DFT results

Crystal	Symmetry	Case	Theory	Result
Ni3AsS	Pmc2_1, no. 26	(110) surface, thickness t = 9.5 Å	optB88-vdW	density of states within about 0.2 eV of the Fermi level 0.762 states/eV per atom
HfTiTa2Ge2	I4mm	(100) surface, 5.7 Å film	r²SCAN	density of states within about 0.2 eV of the Fermi level 1.115 states/eV per atom
potassium iridium fluoride (KIrF6)	R-3m, no. 166	(11-20) surface, thickness t = 11.4 Å	r2SCAN+rVV10	ionization potential 7.36 eV
cadmium indium selenide (CdIn2Se4)	I4_1/amd, no. 141	Zn substitutional on In, 1-in-8 replacement	r2SCAN+rVV10	substitution energy 1.42 eV